compound  case  theory  remark  transition level above valence band of Ge (0/-1) [eV]
Ge dangling bond with three Ge back-bonds in the near-interface region of Ge(111) covered by GeO2  1.0 Å on the germanium side of interface no. 1  HISS  one site in one model; the same calculation in HSE06 failed its lab check on Si and SiC  0.38
Ge dangling bond with three Ge back-bonds in the near-interface region of Ge(001) covered by Al2O3  at a depth of 0.5 Å in Ge, measured from interface 2 between its lower (001) face and Al2O3  DFT-HSE06  one site in one model; this method failed its lab check on Si and SiC  0.07